{"compound": "the aqueous cleavage of the Si-O bond of Si(OH)2F-OSi(OH)3 (a cluster model of SiO2) by H2F3⁻", "system": "3 further explicit waters, etchant at 1 mol/L, associative path", "method": "ωB97M-V/SMD//B3LYP-D4", "remark": "this method missed its lab check", "ΔG(separated reactants → product complex) at 25 °C [kJ/mol]": -16.4}
{"compound": "aqueous cleavage of the Si-Si bond of Si(SiH3)(CH3)(OH)-SiH3 (a cluster model of silicon with carbon) by OH⁻", "system": "3 additional explicit water molecules, 1 M etchant, associative mechanism", "method": "DLPNO-CCSD(T)/CBS//B3LYP-D4 plus ωB97M-V/SMD solvation", "remark": "this method missed its lab check", "ΔG(separated reactants → product complex) at 25 °C [kJ/mol]": -99.4}
{"compound": "HCl-induced splitting of TiF3-OTi(OH)3 (TiO2 model cluster) at its Ti–O bond under aqueous conditions", "system": "3 additional explicit water molecules, 1 M preassociated etchant, incoming ligand binds to the metal first", "method": "ωB97M-V/SMD//B3LYP-D4", "remark": "this method missed its lab check; includes the metal's uptake of water; the metal may hold too few waters; forms with a further bridge, which can be much lower, were left out", "ΔG(separated reactants → product complex) at 25 °C [kJ/mol]": -18.4}
{"compound": "the aqueous cleavage of the In-O bond of In(OH)2(H2O)-OSi(OH)3 (a cluster model of a silicate of In) by HF", "system": "3 further explicit waters, etchant at 1 mol/L, a path on which the metal first binds the new group", "method": "PBE0-D3(BJ)/SMD//B3LYP-D4", "remark": "this method missed its lab check; includes the metal's uptake of water; the metal may hold too few waters; forms with a further bridge, which can be much lower, were left out", "ΔG(separated reactants → product complex) at 25 °C [kJ/mol]": -34.9}
{"compound": "Si–Ge bond cleavage in Si(GeH3)(OH)2-GeH3 (SiGe cluster model) by HO2⁻ in aqueous solution with the anion's O–O bond left intact", "system": "3 additional explicit water molecules, 1 M etchant, associative mechanism", "method": "r2SCAN-D4/SMD//B3LYP-D4", "remark": "this method missed its lab check", "ΔG(separated reactants → product complex) at 25 °C [kJ/mol]": -91.9}
{"compound": "Si–H cleavage reaction of Si(OH)3-H with OH⁻ in water", "system": "3 additional explicit water molecules, 1 M etchant, associative mechanism", "method": "ωB97M-V/SMD//B3LYP-D4", "remark": "this method missed its lab check", "ΔG(separated reactants → product complex) at 25 °C [kJ/mol]": -96.3}
{"compound": "Si–N bond-breaking reaction between H3PO4 and Si(NH2)2F-NHSiH3 (silicon nitride in the cluster approximation) under aqueous conditions", "system": "no further explicit waters, etchant at 1 mol/L, associative path", "method": "ωB97M-V/C-PCM//B3LYP-D4", "remark": "this method missed its lab check", "ΔG(separated reactants → product complex) at 25 °C [kJ/mol]": -45.7}
{"compound": "the aqueous cleavage of the Si-Si bond of SiH2(OH)-SiF3 (a cluster model of silicon) by OH⁻", "system": "3 further explicit waters, etchant at 1 mol/L, associative path", "method": "PBE0-D3(BJ)/SMD//B3LYP-D4", "remark": "this method missed its lab check", "ΔG(separated reactants → product complex) at 25 °C [kJ/mol]": -96.1}
{"compound": "aqueous cleavage of the Si-O bond of Si(OH)3-OCH3 (a cluster model of deposited SiO2) by HF", "system": "3 additional explicit water molecules, 1 M etchant, associative mechanism", "method": "r2SCAN-D4/SMD//B3LYP-D4", "remark": "this method missed its lab check", "ΔG(separated reactants → product complex) at 25 °C [kJ/mol]": -9.7}
{"compound": "aqueous cleavage of the B-N bond of B(OH)2-NHB(NH2)2 (a cluster model of boron nitride) by HF with H3O⁺", "system": "extra explicit H2O: 3, etchant: 1 mol/L, preassociated, mechanism: associative", "method": "LC-ωPBE-D3(BJ)/SMD//B3LYP-D4", "remark": "this method missed its lab check", "ΔG(separated reactants → product complex) at 25 °C [kJ/mol]": -42.6}
{"compound": "the aqueous cleavage of the Si-Ge bond of SiH2F-GeH3 (a cluster model of SiGe) by HF2⁻", "system": "3 further explicit waters, etchant at 1 mol/L, associative path", "method": "PBE0-D3(BJ)/SMD//B3LYP-D4", "remark": "this method missed its lab check", "ΔG(separated reactants → product complex) at 25 °C [kJ/mol]": -83.3}
{"compound": "HF-induced splitting of Si(OSiH3)(OH)F-OSiH3 (SiO2 model cluster) at its Si–O bond under aqueous conditions", "system": "3 additional explicit water molecules, 1 M etchant, associative mechanism", "method": "ωB97M-V/SMD//B3LYP-D4", "remark": "this method missed its lab check", "ΔG(separated reactants → product complex) at 25 °C [kJ/mol]": 22.4}
{"compound": "Si–Si bond-breaking reaction in H2O solution between the OH⁻ anion and an edge SiH(OH)-Si unit of the H-saturated Si10 cage representing a silicon (100) facet", "system": "3 additional explicit water molecules, 1 M etchant, associative mechanism", "method": "ωB97M-V/C-PCM//B3LYP-D4", "remark": "this method missed its lab check", "ΔG(separated reactants → product complex) at 25 °C [kJ/mol]": -84.6}
{"compound": "Cl⁻-induced Ti–N scission under aqueous conditions in the Ti(OH)3-NHTi(OH)3 cluster model of an oxidized titanium nitride surface", "system": "explicit solvation by 3 further H2O, 1 mol dm⁻³ etchant, mechanism in which the metal first coordinates the new ligand", "method": "PBE0-D3(BJ)/SMD//B3LYP-D4", "remark": "this method missed its lab check; includes the metal's uptake of water; the metal may hold too few waters; forms with a further bridge, which can be much lower, were left out", "ΔG(separated reactants → product complex) at 25 °C [kJ/mol]": -62.4}
{"compound": "the aqueous cleavage of the Si-N bond of Si(OPO(OH)2)(OH)2-NHSiH3 (a cluster model of nitride in phosphoric acid) by F⁻", "system": "3 further explicit waters, etchant at 1 mol/L, associative path", "method": "ωB97M-V/SMD//B3LYP-D4", "remark": "this method missed its lab check", "ΔG(separated reactants → product complex) at 25 °C [kJ/mol]": -68.2}
{"compound": "the aqueous cleavage of the Ga-O bond of [Ga(OH)3-OSi(OH)3]⁻ (a cluster model of a silicate of Ga) by H2O2 (keeping its O-O bond)", "system": "3 further explicit waters, etchant at 1 mol/L, a path on which the metal first binds the new group", "method": "ωB97M-V/C-PCM//B3LYP-D4", "remark": "this method missed its lab check; includes the metal's uptake of water; the metal may hold too few waters; forms with a further bridge, which can be much lower, were left out", "ΔG(separated reactants → product complex) at 25 °C [kJ/mol]": 10.9}
{"compound": "HF-induced splitting of SiH2(OH)-SnH3 (SiGeSn model cluster) at its Si–Sn bond under aqueous conditions", "system": "3 additional explicit water molecules, 1 M etchant, associative mechanism", "method": "ωB97M-V/SMD//B3LYP-D4", "remark": "this method missed its lab check", "ΔG(separated reactants → product complex) at 25 °C [kJ/mol]": -81.2}
{"compound": "aqueous-phase reaction of F⁻/NH4⁺ with the low-k OSG model cluster SiF3–CH3 that breaks the Si–C bond", "system": "extra explicit H2O: 3, etchant: 1 mol/L, preassociated, mechanism: associative", "method": "r2SCAN-D4/SMD//B3LYP-D4", "remark": "this method missed its lab check", "ΔG(separated reactants → product complex) at 25 °C [kJ/mol]": -105.5}
{"compound": "Si-Si bond-breaking attack of OH⁻(aq) on the SiH2(OH)-SiH3 cluster model of silicon", "system": "3 additional explicit water molecules, 1 M etchant, associative mechanism", "method": "DLPNO-CCSD(T)/CBS//B3LYP-D4 plus ωB97M-V/SMD solvation", "remark": "this method missed its lab check", "ΔG(separated reactants → product complex) at 25 °C [kJ/mol]": -110.3}
{"compound": "HF-mediated Si–N bond breaking with H3O⁺ participation in the SiF3-NH2 cluster model of SiN_x in aqueous media", "system": "extra explicit H2O: 3, etchant: 1 mol/L, preassociated, mechanism: associative", "method": "PBE0-D3(BJ)/SMD//B3LYP-D4", "remark": "this method missed its lab check", "ΔG(separated reactants → product complex) at 25 °C [kJ/mol]": -87.5}
{"compound": "the aqueous cleavage of the Si-Cl bond of SiCl3-Cl by water", "system": "3 further explicit waters, in pure water, associative path", "method": "ωB97M-V/SMD//B3LYP-D4", "remark": "this method missed its lab check", "ΔG(separated reactants → product complex) at 25 °C [kJ/mol]": -29.8}
{"compound": "Si-N bond breaking in silicon nitride (modeled by the cluster Si(NH2)3-NH2) by H2O with assistance from 1,2-ethanediamine in aqueous solution", "system": "3 additional explicit water molecules, 1 M etchant, associative mechanism", "method": "r2SCAN-D4/SMD//B3LYP-D4", "remark": "this method missed its lab check", "ΔG(separated reactants → product complex) at 25 °C [kJ/mol]": -40.5}
{"compound": "HCl-induced splitting of MoO2(OH)-OMoO2OH (MoO3 model cluster) at its Mo–O bond under aqueous conditions", "system": "3 additional explicit water molecules, 1 M preassociated etchant, incoming ligand binds to the metal first", "method": "LC-ωPBE-D3(BJ)/SMD//B3LYP-D4", "remark": "this method missed its lab check; includes the metal's uptake of water; the metal may hold too few waters; forms with a further bridge, which can be much lower, were left out", "ΔG(separated reactants → product complex) at 25 °C [kJ/mol]": 12.5}
{"compound": "aqueous cleavage of the Si-O bond of Si(CH2SiH3)(OH)2-OSiH3 (a cluster model of a low-k film or a silane's monolayer) by H3PO4", "system": "3 additional explicit water molecules, 1 M etchant, associative mechanism", "method": "PBE0-D3(BJ)/SMD//B3LYP-D4", "remark": "this method missed its lab check", "ΔG(separated reactants → product complex) at 25 °C [kJ/mol]": 12.7}